Calculated properties

1. LiVRhGa (F-43m, #216), gap: G0W0, wavelength: 589, thickness: 500: an independent-particle absorption spectrum (r²SCAN+rVV10, shifted to G0W0's gap) calculated blueshift of the optical absorption onset from the electronic band gap 0.43 eV, variation of the optical absorption onset with polarisation 0.00 eV, abs. coeff. (589 nm) 98.04 per μm, theoretical maximum solar cell efficiency for a film 500 nm thick 8.9 %, n(589 nm) 2.84, optical anisotropy Δn (589 nm) 0.000
2. NaSb(BO3)2 (R-3, #148): DFT (r2SCAN) density 4.08 g/cm3, cohesive energy 5.51 eV/atom
3. NaBa2Pt (R-3m, #166): DFT (r2SCAN) E_form -0.51 eV/atom
4. LaNiH6 (R-3m, #166): DFT (r2SCAN) frequency of the highest optical mode at q = 0 neglecting LO–TO splitting 1748 cm-1, lowest optical phonon frequency 125 cm-1, frequency ω for in-phase motion of hydrogen and its periodic copies 1138 cm-1
5. BiSbI2 (C2/m, #12): hybrid DFT (HSE06) calculated minimum vertical gap between the valence and conduction bands 1.28 eV
6. DyPdGa2 (Cmcm): DFT (r2SCAN) E_form -0.86 eV/atom
7. Cs4AuBi3 (P21): hybrid DFT (HSE06) calculated minimum vertical gap between the valence and conduction bands 1.03 eV
8. CaAl2Sb2 (R-3m, #166): r²SCAN+rVV10 volume per atom 28.2 A^3/atom
9. CdGa2Ge2Te2Br2 (P-3m1, #164): G0W0 from r²SCAN (with r²SCAN's spin-orbit coupling added) calculated direct bandgap Eg,dir (G0W0 with SOC) 1.34 eV, calculated direct QP gap minus fundamental QP gap (G_0W_0, SOC included) 0.00 eV
10. NaInZrBr6 (R3, #146), gap: HSE06, wavelength: 589, thickness: 500: r²SCAN with independent particles and HSE06's gap, where absorption reaches 1 per μm (remark: by direct transitions alone, 0.11 eV above the indirect gap) absorption onset (α = 1 μm⁻¹) 2.85 eV
11. Ti2Cu2In (P4/mbm, #127), wavelength: 300, thickness: 10: DFT (r2SCAN) CIE 1976 colour parameter b* 4, chroma in the L*a*b* color space 4, α_sol (flat surface) 42 %, visible light transmittance of a film 10 nm thick 21 %, width of the hyperbolic energy window 0.01 eV, polarised reflectance contrast ΔR at 300 nm 7 points
12. PdAs (Fm-3m, #225): PBEsol, harmonic lowest zone-centre optic phonon wavenumber calculated with PBEsol (negative when imaginary) 115 cm-1, highest Γ-point phonon frequency without LO-TO splitting (PBEsol) 115 cm-1, PBEsol frequency of the softest cell-doubling mode (negative values denote imaginary modes) -93 cm-1, most negative imaginary-mode wavenumber calculated with the PBEsol functional (0 if none) -93 cm-1, maximum lattice vibrational frequency at the PBEsol level 175 cm-1
13. LuYSnC (P6_3mc, #186): a learned potential, at 300 K with vibrations, on a structure that the potential relaxed and DFT didn't volume at room temperature from a machine-learned potential including vibrational effects 21.41 A^3/atom
14. Ba3GeBr2 (Immm): hybrid DFT (HSE06) calculated VBM–CBM gap 0.19 eV
15. Lu2YS4 (C2/m, #12), wavelength: 633, thickness: 10: DFT (PBEsol) minimum principal-axis plasma energy ħω_p,min 3.03 eV, optical transmission window width above the lowest-energy plasmon 1.25 eV, reflectivity at 633 nm 11 %, −ε1/ε2 at 633 nm 0.00, lightness L* 46, red–green coordinate a* -2
16. LiSn2Sb2Te (R-3m): DFT (r2SCAN) net magnetization 0.00 μB per atom